Simulation summary

With transition-state theory on r2SCAN+rVV10, we obtain for the reaction O-H* + TaCl5 → O-TaCl4* + HCl on methyl-functionalized amorphous SiO2 (model of SiOCH) with 2.8 Si-CH3/nm² and 1.4 OH/nm² (surface cell area 1.45 nm², p = 10 Pa) (remark: this method missed its lab check on sticking probabilities; one patch of a glass that a learned potential made; the slab may have a lower form) a log10 of the site-normalized net reaction rate in s⁻¹ at 150 °C, with competing channels neglected of 3.6, a log10 of the site-normalized net reaction rate in s⁻¹ at 250 °C, with competing channels neglected of 2.8, a log10 of the site-normalized net reaction rate in s⁻¹ at 350 °C, with competing channels neglected of 2.2 and a log10 of the site-normalized net reaction rate in s⁻¹ at 450 °C, with competing channels neglected of 1.8.
Calculations on the reaction Ge-H* + SiH2Cl2 → Ge-Cl* + SiH3Cl on Si0.5Ge0.5(100)-(2×1), with one H on each dimer atom (1.22 nm² cell, gas at 10 Pa) with transition-state theory on HSE06-D3(BJ)//r2SCAN+rVV10 (remark: r2SCAN+rVV10 missed its lab check on sticking probabilities; one random arrangement of the alloy) yield a log10 of the site-normalized net reaction rate in s⁻¹ at 150 °C, with competing channels neglected of -11.0, a log10 of the site-normalized net reaction rate in s⁻¹ at 250 °C, with competing channels neglected of -8.8, a log10 of the site-normalized net reaction rate in s⁻¹ at 350 °C, with competing channels neglected of -7.2 and a log10 of the site-normalized net reaction rate in s⁻¹ at 450 °C, with competing channels neglected of -6.1.